| compound | space group | case | theory | ΔEf [eV atom⁻¹] |
|---|---|---|---|---|
| SnGeF6 | R-3 | spin-restricted | r²SCAN | -2.45 |
| NiCu2Ag3Al2 | P4/nmm | - | r²SCAN | -0.23 |